Compound	Space group	Case	Theory	Remark	Result
HfTiW2Si4	Pmmm	-	DFT-HSE06	-	density of states within about 0.2 eV of the Fermi energy 0.392 states/eV per atom
Ag₃Cu₃Pt intermetallic	#63	+0.5% biaxial strain parallel to (100)	PET-OMat-S (machine-learned potential)	-	average volume per atom 15 A^3/atom
Cr₂TaZrC₄ (chromium tantalum zirconium carbide)	#10	-	PBEsol+SOC	not the ground state	net magnetic moment μ 0.4 μ_B/atom
CoAgSb₆ (cobalt silver antimonide)	#148	-	DFT-PBEsol	without LO-TO splitting	highest optical phonon frequency at Γ 229 cm-1
Sc₂TiGe (scandium titanium germanide)	#63	-	WC	-	density of states within about 0.2 eV of the Fermi energy 1.018 states/eV per atom; spin polarization P close to the Fermi level 0.17 %; maximum spin magnetic moment on a single atom 1.089 μB
Ta₈CoPd₃ intermetallic	#123	-	v2-sregTM	-	density of states within about 0.4 eV of the Fermi energy 0.845 states/eV per atom
Zr2Ti2Zn	Cmmm	on the lattice of Zr2Ti2Ag	SOGGA	-	density of states within about 0.2 eV of the Fermi energy 1.190 states/eV per atom
AuSi₄As₂	#12	-	DFT-r2SCAN	-	density of states within about 0.2 eV of the Fermi energy 0.266 states/eV per atom
GaInAl₂N₄ (gallium indium aluminum nitride)	#12	at the lattice parameters of ScInAl₂N₄	DFT-r2SCAN	-	bulk modulus K 191 GPa
TaNbPt8	Cmmm	-	DFT-r2SCAN	-	density 19.43 g cm⁻³; mean nearest-neighbour (NN) spacing 2.782 Å; lattice constant a 3.949 Å; lattice constant b 20.12 Å; lattice constant c 3.947 Å; mean distance d_avg of the 12 nearest atoms from the Nb site 2.782 Å
P₈Se₁₁S	#1	-	DFT-r2SCAN	doubtful: it includes the strain energy of another functional's geometry	formation enthalpy -0.1 eV per atom
Zr₂SnS₆ (zirconium tin sulfide)	#164	-2.4% biaxial strain parallel to (0001)	CAM-B3LYP	-	calculated bandgap 4.2 eV
okayamalite (Ca₂B₂SiO₇)	-	-1% axial strain in the [100] direction	PET-OMAD-S (machine-learned potential)	-	E_strain 0.777 meV/atom; axial stress under uniaxial loading (tensile positive) -2.478 GPa
Sc₈Ru₂ZnCu intermetallic	#139	-	BEEF-vdW	doubtful: it includes the strain energy of another functional's geometry	formation enthalpy -0.3 eV per atom
TaWMo₂Co₁₂ intermetallic	#187	-	DFT-PBEsol	-	formation enthalpy -0.2 eV per atom
Sn₅S₂SeTe₂	#166	-	DFT-r2SCAN	-	formation enthalpy -0.3 eV per atom
Ca₂Co₂CuO₅ (calcium cobalt copper oxide)	#38	+1% biaxial strain parallel to (001)	DFT-PBEsol	-	maximum spin magnetic moment on a single atom 1.524 μB
NiGe (nickel germanide)	#221	-	DFT-r2SCAN	-	vt (polycrystal) 1.073 km/s; Debye temperature (elastic) 156.5 K
La₂YIn₃Te₆ (lanthanum yttrium indium telluride)	#12	-	DFT-HSE06	-	calculated lowest direct bandgap 1.347 eV; directionally averaged hole effective mass (harmonic mean) 0.183 m₀
NpAlGa	P6/mmm	+2.4% biaxial strain in the (0001) plane	PET-OMat-S (machine-learned potential)	-	average volume per atom 20 A^3/atom
Fe₃MnSi₄ (iron manganese silicide)	#146	-	PET-OMat-S (machine-learned potential)	-	bulk modulus K 213 GPa
LaPtSbO₆	#149	-	DFT-r2SCAN	-	average volume per atom 14 A^3/atom
BaMoSbO₆	#163	-	DFT-r2SCAN	-	formation enthalpy -2.3 eV per atom
CrCu₃ intermetallic	#139	-	DFT-r2SCAN	-	bulk modulus K 139 GPa
SnH₂F₂	#15	pressure: 2 GPa	TASK	-	calculated lowest direct bandgap 6.527 eV
NpBi intermetallic	#225	-	optB88-vdW	doubtful: the cell is unstable against strain in DFT	vL (polycrystal) 2.967 km/s; vt (polycrystal) 1.714 km/s; Debye temperature (elastic) 177.3 K
AuScSe2	P3m1	on the lattice of AgScSe2	DFT-PBEsol	-	mean nearest-neighbour (NN) spacing 2.577 Å; mean distance d_avg of the 4 nearest atoms from the Au site 2.635 Å
B2Al3N4P	I-4m2	-	PET-OMAD-S (machine-learned potential)	-	average volume per atom 10 A^3/atom
Pt2CoAl2	I4/mmm	-	TASK	-	density of states within about 0.2 eV of the Fermi energy 0.671 states/eV per atom; spin polarization P close to the Fermi level -62.50 %; maximum spin magnetic moment on a single atom 2.062 μB
Mn₁₄CrCo intermetallic	#123	-	MEAM (force field)	-	average volume per atom 12 A^3/atom
LiNb13O33	C2/m	+0.75% shear strain between [100] and [010]	PET-OMat-S+D3(BJ) (machine-learned potential)	doubtful: the cells may differ in a second way, such as a distortion that only some of them made, so their differences needn't come from the stated change	E_strain 0.015 meV/atom
Ba2CuO2Cl2	I4/mmm	-	MACE-MPA-0 (machine-learned potential)	-	VRH shear modulus G 22.57 GPa; Hill-averaged Young's modulus 56.09 GPa; C11 98.59 GPa; C12 47.41 GPa; C13 21.07 GPa; C33 28.66 GPa